First-principles data

Na₃LiO₄ (space group Amm2) was studied in r2SCAN, where its mixing energy relative to LiO and NaO in the P42/mnm structure equals 24.74 meV/atom.